Computed values

gas-phase dissociation Nb(NtBu)(NEt2) → Nb(NEt2) + NtBu
functional: B2GP-PLYP-D3(BJ)//ωB97X-D3(BJ)
remark: not checked against measurements; a ground state's spin is unsure
0 K bond dissociation energy: 5.49 eV

a-InGaZnO4 (cooling rate 3 K/ps), O atom (bonded to 1 In, 1 Ga and 1 Zn; 3.83 Å from the defect) at interstitial H (charge -1; as a hydroxyl; nearest metals Ga at 2.3 Å, Zn at 2.5 Å, Zn at 2.6 Å, In at 3.0 Å and Zn at 3.1 Å)
functional: LAK on r2SCAN geometries
remark: such values missed their lab check; a learned potential made the glass; it may ionize in a larger cell; metals trap two of the electrons, and in HSE06 such forms are almost never as stable as charge +1
¹⁷O QCC (C_Q): 5.42 MHz

amorphous WO3 with 4.1 OH per nm² (a model of tungsten's native oxide), MoO2Cl2 adsorbed on a full inhibitor layer of butanethiol (bound by BuSH + OH* → C4H9S* + H2O; 4.1 per nm²), 1.46 nm² cell
functional: transition-state theory on rev-vdW-DF2//r2SCAN+rVV10
remark: not checked against measurements; one patch of a glass that a learned potential made; with estimated vibrations
decadic logarithm of the molecular desorption rate constant in s⁻¹ at 250 °C: 12.4

gas-phase DI channel e⁻ + IrO2Cl2 → 2e⁻ + IrOCl2⁺ + O
functional: r2SCAN-D4//ωB97X-D3(BJ)
remark: not checked against measurements
0 K thermochemical threshold energy: 13.11 eV

cubic diamond (C), substitutional tungsten dopant (W(C))
functional: hybrid DFT (HSE06)
ZPL of the conduction-band-to-defect transition (initial charge state +1): 4.05 eV
reorganisation energy λ for electron capture by a centre of charge +1: 0.18 eV
average phonon energy ⟨ħω⟩ for electron trapping at a defect of charge +1: 95 meV
lower bound on the Huang–Rhys factor S for electron capture in charge state +1: 1.9
classical barrier for nonradiative electron capture in the +1 charge state: 20.66 eV
vertical emission energy for radiative electron capture by the +1 state: 3.87 eV

transition state for diffusion of B into the stepped Mo(321) surface, 1.8 B/nm², most stable subsurface site at depth ≤ 2.15 Å ↔ most stable site at depth 2.15–4.3 Å
functional: rev-vdW-DF2
maximum host-atom displacement Δr_max: 0.52 angstrom
host deformation energy: 2.41 eV

Al(EtCp)Cl adsorbed on Al-terminated RuAl(100)
functional: rev-vdW-DF2
q_Bader(ads): 0.12 e
work-function difference between the surface with and without the adsorbate, one adsorbate per 1.07 nm²: -0.11 eV
upper end of the adsorbate's harmonic vibrational spectrum: 3131 cm-1

CH3C(O)CC(CH3)O* → CH3CCC(CH3)O* + O* on Al/Rh-terminated RhAl(110)
functional: r2SCAN+rVV10//rev-vdW-DF2
remark: the same calculation in rev-vdW-DF2 missed its lab check
energy barrier for the surface reaction from the adsorbed initial state: 0.76 eV

the reaction Sc(C2H5)I2* + H* → ScI2* + C2H6* on Al/Sc-terminated Al3Sc(111)
functional: harmonic transition-state theory on RPBE//rev-vdW-DF2
remark: the saddle is only one stage's, and another may be higher; DFT didn't follow the whole path
log10 of the forward reaction rate per site in s⁻¹ at unit coverages and 200 °C: 5.7
log10 of the forward reaction rate per site in s⁻¹ at unit coverages and 300 °C: 7.0
log10 of the forward reaction rate per site in s⁻¹ at unit coverages and 400 °C: 8.0
log10 of the reverse rate coefficient in s⁻¹ per surface site at 300 °C, for unit coverages of the reacting species: 4.4

CH4/Si(111):CH3, with each top-layer Si bonded to a single CH3, undissociated, 0.87 molecules/nm²
functional: r2SCAN+rVV10
slab deformation energy: 0.00 eV
deformation energy of the adsorbate: 0.00 eV
ΔE_int of the deformed adsorbate and slab: -0.10 eV
non-local dispersion part of the adsorption energy: -0.07 eV
change in vibrational zero-point energy (ZPE) due to adsorption: 0.02 eV
highest normal-mode wavenumber of the adsorbate in the harmonic approximation: 3147 cm-1

InP in F-43m, ordered alloy with C substituting for 1 of 8 In atoms, In7CP8 (F-43m), uncharged cell
functional: RPBE
average lattice parameter a referred to the host unit cell: 5.842 angstrom

gaseous PO2, name: phosphorus dioxide
functional: ωB97M-V without VV10//ωB97X-D3(BJ)
dipole moment: 1.53 D